Simulation summary

cubic Nb₃Sn (niobium-three-tin) (Pm-3m) by r2SCAN → density ρ 8.827 g/cm³, mean nearest-neighbour distance 2.979 Å, lattice parameter along the a axis 4.213 Å, average of the 12 shortest interatomic distances from the Sn site 2.979 Å [experimental value: Nb3Sn (Pm-3n): density 8.91 g/cm³ (x-ray lattice parameters)]
orthorhombic Pb₂ScTaO₆ (lead scandium tantalum oxide) (Pmm2) by rev-vdW-DF2 → density ρ 8.871 g/cm³, mean nearest-neighbour distance 2.064 Å, lattice parameter along the a axis 4.039 Å, unit-cell edge length b 8.164 Å, cell parameter along the c axis 4.180 Å, average of the 5 shortest interatomic distances from the Sc site 2.073 Å
rhombohedral MnCdSn₂O₆ (R3) by PBE → density ρ 6.404 g/cm³, mean nearest-neighbour distance 2.104 Å, lattice parameter along the a axis 5.497 Å, cell parameter along the c axis 14.89 Å, average of the 6 shortest interatomic distances from the Mn site 2.243 Å
cubic CuTi₄AlSe₈ (F-43m) by PBE → density ρ 5.018 g/cm³, mean nearest-neighbour distance 2.427 Å, lattice parameter along the a axis 10.65 Å, average of the 6 shortest interatomic distances from the Ti site 2.627 Å
tetragonal Zn₃Cu₅O₈ (P4mm) by PBE+D3(BJ) → density ρ 5.448 g/cm³, mean nearest-neighbour distance 1.963 Å, lattice parameter along the a axis 3.874 Å, cell parameter along the c axis 13.04 Å, average of the 4 shortest interatomic distances from the Cu site 1.954 Å
L21 MnNi₂Si by PBE → density ρ 7.204 g/cm³, mean nearest-neighbour distance 2.466 Å, lattice parameter along the a axis 5.696 Å, average of the 8 shortest interatomic distances from the Ni site 2.466 Å
monoclinic MnPO₃ (C2/m) by rev-vdW-DF2 → density ρ 3.769 g/cm³, mean nearest-neighbour distance 1.688 Å, lattice parameter along the a axis 5.112 Å, unit-cell edge length b 8.853 Å, cell parameter along the c axis 5.476 Å, interaxial angle β in the conventional cell 107.8 degrees
rhombohedral CsSrF₃ (cesium strontium trifluoride) (R-3c) by PBEsol → density ρ 4.397 g/cm³, lattice parameter along the a axis 6.699 Å, average of the 6 shortest interatomic distances from the Sr site 2.383 Å
CdZnO2 (R3m) by PBEsol → density ρ 6.257 g/cm³, mean nearest-neighbour distance 2.018 Å, lattice parameter along the a axis 3.366 Å, cell parameter along the c axis 17.02 Å, average of the 4 shortest interatomic distances from the Cd site 2.171 Å
hexagonal Mg₂MoAs₂F (P-6m2) by PBEsol → density ρ 4.710 g/cm³, mean nearest-neighbour distance 2.220 Å, lattice parameter along the a axis 3.486 Å, cell parameter along the c axis 10.50 Å, average of the 6 shortest interatomic distances from the As site 2.625 Å
hexagonal CoNiP by PBE → density ρ 7.600 g/cm³, mean nearest-neighbour distance 2.221 Å, lattice parameter along the a axis 5.824 Å, cell parameter along the c axis 3.316 Å, average of the 11 shortest interatomic distances from the Co site 2.519 Å
bismuth ruthenium oxide pyrochlore, -1% biaxial strain parallel to (001) by LDA → density ρ 9.325 g/cm³, mean nearest-neighbour distance 2.025 Å, minimum distance from Bi to its nearest neighbors 2.196 Å, largest Bi–ligand distance in the first coordination shell 2.196 Å